Computed values

Task: estimate the TASK on r2SCAN geometries result for SiC (polytype 3C, space group F-43m, dopant V, C-site dopant occupancy 3.12%, concentration 1.5×10²¹ cm⁻³) (periodic array of neutral dopants, at the undoped r2SCAN lattice, site symmetry 3m, no spin-orbit coupling) (remark: not checked against measurements; the valence band edge is ill-defined).
Answer: mean energy of the minority-spin V d level in the conduction band relative to the VBM 4.01 eV, bottom of the minority-spin vanadium d level in the conduction band above the valence band edge 2.30 eV, top of the spin-minority V d states lying in the conduction band relative to the valence band maximum 5.86 eV, occupied fraction of the V d-derived minority-spin level inside the conduction band 0.0 % and fraction on the vanadium atom of the minority-spin V d level in the conduction band 37 %